TaB2 [I41/amd], (100) surface, 6.4 Å film; DFT-r2SCAN; surface energy 2.50 J/m²
FeNi₅ [P4/mmm, no. 123], (101) slab, film 11.9 angstroms in thickness; HSEsol (remark: doubtful: it includes the strain energy of another functional's geometry); surface energy 1.95 J/m²
half-Heusler ScNiSb [F-43m], (110) surface, 12.8 Å film; DFT (LDA) (remark: doubtful: it includes the strain energy of another functional's geometry); surface energy 1.80 J/m²
ZrPd5Ag2 [I4/mmm], (100) surface, 6.0 Å film; HSE12 (remark: doubtful: it includes the strain energy of another functional's geometry); surface energy 1.51 J/m²
MgScNiCu [F-43m], (110) surface, 4.4 Å film; DFT-r2SCAN; surface energy 1.29 J/m²
GeSiCSn [Pmm2, no. 25], (010) slab, film 16.9 angstroms in thickness; MACE-MPA-0 (machine-learned potential); surface energy 0.89 J/m²
Ti₂MoGe₂ [P4/mbm, no. 127], (100) slab, film 13.2 angstroms in thickness; DFT-PBEsol; surface energy 2.40 J/m²
YFeF₆ [C2/m, no. 12], (100) slab, film 7.9 angstroms in thickness; DFT-PBEsol; surface energy 0.87 J/m²